1. SnGeSi4N8 (Pm): PET-MAD-S 1.6 (machine-learned potential) (remark: without LO-TO splitting) highest optical phonon frequency at Γ 1050 1/cm
2. TiAl2 (Cmmm), uniaxial strain ∥ [001]: +2.25%, transverse dimensions constant: MEAM (force field) (remark: without LO-TO splitting) highest optical phonon frequency at Γ 356 1/cm
3. CaCrO4 (I41/amd), +1.5% biaxial strain in (001), no Poisson relaxation: DFT-PBE (remark: without LO-TO splitting) highest optical phonon frequency at Γ 904 1/cm
4. Rb3Cl2Br (P-6m2): DFT-PBE (remark: without LO-TO splitting) highest optical phonon frequency at Γ 149 1/cm